| Formula | Symmetry | Case | Method | Result |
|---|---|---|---|---|
| Pt2CuGa | P4/mmm | - | TPSS | N(E) within ~0.2 eV of EF 0.203 states/eV per atom; average vF 5.796 10⁵ m/s |
| ScAuSn | P63mc | - | DFT-r2SCAN | N(E) within ~0.2 eV of EF 0.225 states/eV per atom |
| Pd8Al | I4/mmm | - | DFT-r2SCAN | N(E) within ~0.2 eV of EF 1.027 states/eV per atom |
| CaBi | P6_3/mmc | under biaxial strain of +1.6% in the (0001) plane | vdW-DF3-opt2 | N(E) within ~0.2 eV of EF 0.356 states/eV per atom; average vF 7.305 10⁵ m/s; ⟨σ∥⟩ (tension positive) 1.247 GPa |
| Ti3Zn2Ga | P4/mmm | +1.5% biaxial strain in the (001) plane, other dimensions held | DFT-HSE06 | N(E) within ~0.2 eV of EF 0.701 states/eV per atom; strain energy Es 5.573 meV/atom; ⟨σ∥⟩ (tension positive) 3.604 GPa |
| TiAg2In | Fm-3m | - | DFT-r2SCAN | N(E) within ~0.2 eV of EF 0.555 states/eV per atom; average vF 3.979 10⁵ m/s; isotropically averaged Drude plasma energy 3.975 eV; orientation-averaged ρλ product 13.90 10⁻¹⁶ Ω m² |
| ScNiAl2 | Cmcm | - | r2SCAN+rVV10 | N(E) within ~0.2 eV of EF 0.383 states/eV per atom |
| CaYSeS | R3m | - | optPBE-vdW | N(E) within ~0.2 eV of EF 0.373 states/eV per atom; average vF 5.874 10⁵ m/s |